We ran PET-OMat-S (machine-learned potential) on RuCoNi2Al4 in R-3m (ε_biax = +1.6% in the (0001) plane) and found that its strain energy E_s is 6.901 meV atom⁻¹ and its average in-plane stress (σ_xx + σ_yy)/2 (tensile > 0) is 5.459 GPa. We ran rev-vdW-DF2 on Ge2SSe in Pmn21 (+2.4% (010) biaxial strain, out-of-plane dimension fixed) and found that its strain energy E_s is 6.908 meV atom⁻¹ and its average in-plane stress (σ_xx + σ_yy)/2 (tensile > 0) is 2.082 GPa.